InGaZnO4 with an amorphous structure, Zn atom (bonded to 5 O; to 4 O without the defect; 3.75 Å from the defect) at an O vacancy holding one H (charge -1; as H on metal; the missing O was bonded to 1 In and 3 Zn; nearest metals Zn at 1.7 Å, Zn at 1.9 Å, Zn at 2.6 Å, In at 3.1 Å and Ga at 3.3 Å) by HSE06 on r²SCAN geometries (remark: such values missed their lab check; a learned potential made the glass; metals trap two of the electrons, and in HSE06 such forms are almost never as stable as charge +1) => quadrupole coupling C_Q of ⁶⁷Zn -23.4 MHz